First-principles data

ErAl2 [Fd-3m] / PBEsol (remark: doubtful) / density of states within about 0.2 eV of the Fermi level 2.434 states/eV per atom
double perovskite Sr₂CuWO₆ / LDA / density of states within about 0.2 eV of the Fermi level 0.304 states/eV per atom
Hf2 Mn2 Si4 V1 Zr1 [No. 8], +1.6% uniaxial deformation along [010] / HSE06 / density of states within about 0.2 eV of the Fermi level 0.357 states/eV per atom / energy relative to the unstrained cell 2.648 meV/atom / uniaxial stress, positive in tension 3.300 GPa
Ba1 Bi1 Ca1 O6 Sn1 [No. 216] / HSE06 / density of states within about 0.2 eV of the Fermi level 0.094 states/eV per atom
Al5 Cu1 Ru4 [No. 123] / BLYP / density of states within about 0.2 eV of the Fermi level 0.594 states/eV per atom
Cu2 Mg3 Pt1 Y3 [No. 189] / PBEsol / density of states within about 0.2 eV of the Fermi level 1.000 states/eV per atom
Co1 Mo2 Ru1 [No. 123] / PBEsol / density of states within about 0.2 eV of the Fermi level 0.889 states/eV per atom / mean Fermi velocity 4.989 10⁵ m/s / shear modulus (Hill average) 125.8 GPa / Young's modulus (Hill average) 330.3 GPa / elastic constant C11 378.4 GPa / elastic constant C12 267.5 GPa
Ca1 Se2 Y1 [No. 166] / LAK / density of states within about 0.2 eV of the Fermi level 0.386 states/eV per atom / mean Fermi velocity 6.062 10⁵ m/s
In1 Pt2 Y2 [No. 127], (001) plane strained biaxially by +3%, remaining dimensions unchanged / HLE17 (remark: doubtful) / density of states within about 0.2 eV of the Fermi level 0.570 states/eV per atom
Bi1 Co3 Cu1 In1 [No. 156] / r2SCAN / density of states within about 0.2 eV of the Fermi level 0.524 states/eV per atom / spin polarisation near the Fermi level -44.45 % / largest spin moment on one atom 1.413 μB
K1 O6 Zr3 [No. 8] / N12 / density of states within about 0.2 eV of the Fermi level 0.490 states/eV per atom
Ga3 Ni1 Sr1 [No. 107] / PBEsol / density of states within about 0.2 eV of the Fermi level 0.504 states/eV per atom
Ni1 V8 [No. 139] / r²SCAN+rVV10 / density of states within about 0.2 eV of the Fermi level 0.963 states/eV per atom
Al1 Mg8 [No. 139] / r2SCAN / density of states within about 0.2 eV of the Fermi level 0.357 states/eV per atom / shear modulus (Hill average) 25.03 GPa / Young's modulus (Hill average) 62.79 GPa / elastic constant C11 81.09 GPa / elastic constant C12 14.74 GPa / elastic constant C13 31.22 GPa
Hg2 In2 Mg1 Sr1 [No. 164] / WC / density of states within about 0.2 eV of the Fermi level 0.433 states/eV per atom
NiAs-type AlAs [P63/mmc], +2% biaxial strain in the (0001) plane, other dimensions held / PBEsol / density of states within about 0.2 eV of the Fermi level 0.200 states/eV per atom / mean Fermi velocity 6.956 10⁵ m/s / energy relative to the unstrained cell 8.208 meV/atom / mean in-plane stress, positive in tension 3.611 GPa
Pt3 V1 [No. 139], in the VRu₃ lattice / r2SCAN / density of states within about 0.2 eV of the Fermi level 0.832 states/eV per atom / mean Fermi velocity 3.407 10⁵ m/s
MnP-type PdSi [Pnma] / optB88-vdW / density of states within about 0.2 eV of the Fermi level 0.260 states/eV per atom / shear modulus (Hill average) 54.63 GPa / Young's modulus (Hill average) 144.5 GPa / Poisson's ratio (Hill average) 0.322 / longitudinal speed of sound in a polycrystal 5.363 km/s / transverse speed of sound in a polycrystal 2.746 km/s
Co2NiCu3Sn2 [Pm] / SOGGA11 / density of states within about 0.2 eV of the Fermi level 0.793 states/eV per atom / spin polarisation near the Fermi level -32.47 % / largest spin moment on one atom 0.833 μB
Nb1 Pt2 Se4 Te2 [No. 8], ε = +1% along [010], all other strain components zero / rev-vdW-DF2 / density of states within about 0.2 eV of the Fermi level 0.486 states/eV per atom / energy relative to the unstrained cell 0.838 meV/atom / uniaxial stress, positive in tension 1.176 GPa
Pd2Ge [P-62m], on the lattice of Ni2Ge / r²SCAN+rVV10 / density of states within about 0.2 eV of the Fermi level 0.178 states/eV per atom
Li1 O6 Zr3 [No. 8] / HSE06 / density of states within about 0.2 eV of the Fermi level 0.149 states/eV per atom
Co1 In1 Y1 [No. 12] / LDA / density of states within about 0.2 eV of the Fermi level 0.918 states/eV per atom
NdCuSn3 [I4mm] / LDA+U (remark: not the ground state; doubtful: the cell isn't fully relaxed) / density of states within about 0.2 eV of the Fermi level 0.335 states/eV per atom / spin polarisation near the Fermi level 19.48 % / largest spin moment on one atom 3.852 μB
Al1 Ni4 U1 [No. 216], (001) biaxial strain, ε = +3% / BEEF-vdW (remark: doubtful: the average over energy may be far from the value at the Fermi level itself, and can even change the other way) / density of states within about 0.2 eV of the Fermi level 1.714 states/eV per atom
ZrIr2Co [P4/mmm], -1.2% biaxial strain in the (100) plane / mBEEF / density of states within about 0.2 eV of the Fermi level 0.725 states/eV per atom / mean Fermi velocity 4.453 10⁵ m/s / energy relative to the unstrained cell 6.446 meV/atom / mean in-plane stress, positive in tension -5.909 GPa
Sn1 Te2 [No. 164] / WC / density of states within about 0.2 eV of the Fermi level 0.533 states/eV per atom / mean Fermi velocity 9.613 10⁵ m/s
Ni2In-type MnFeGe [No. 194] / MGGAC / density of states within about 0.2 eV of the Fermi level 0.726 states/eV per atom / spin polarisation near the Fermi level -52.08 % / largest spin moment on one atom 3.672 μB
Al4 Co1 Rh2 Ru1 [No. 166] / r2SCAN / density of states within about 0.2 eV of the Fermi level 0.173 states/eV per atom
Cr3FeAl4 [P4/mmm] / LDA (remark: not the ground state) / density of states within about 0.2 eV of the Fermi level 0.928 states/eV per atom / spin polarisation near the Fermi level -12.92 % / largest spin moment on one atom 2.160 μB
Al2 Co3 Ir2 Pt1 [No. 47] / HSE06 / density of states within about 0.2 eV of the Fermi level 0.259 states/eV per atom / spin polarisation near the Fermi level -25.11 % / largest spin moment on one atom 2.168 μB
Ta2Zn [Fmmm], +2% uniaxial strain along [010] / SCAN / density of states within about 0.2 eV of the Fermi level 0.719 states/eV per atom / mean Fermi velocity 4.728 10⁵ m/s